Simulation summary

When the reaction [C4H6O2]H* + RuO4 → [C4H6O2]ORuO2(OH)* at a full inhibitor layer of butanoic acid (bound by nPrCOOH → C4H7O2* + ½ H2; 6.3 per nm²) on bare (0001) face of ruthenium (supercell area of 1.57 nm²) is calculated with r2SCAN+rVV10 (remark: an unconfirmed saddle), the Bader charge of the reacting C atom at the transition state is -0.07 e and the Bader charge of the reacting H atom at the transition state is 0.47 e.